compound	symmetry	system	functional	electronic density of states near the Fermi level (within about 0.2 eV) [states/eV per atom]	Fermi-surface average of v_F [10⁵ m/s]	E_strain [meV per atom]	half-trace of the in-plane stress tensor (compression negative) [GPa]
TaGeSi	I4mm	(001)-plane biaxial strain: +1.5%	DFT (PBE)	0.298	7.544	7.188	4.856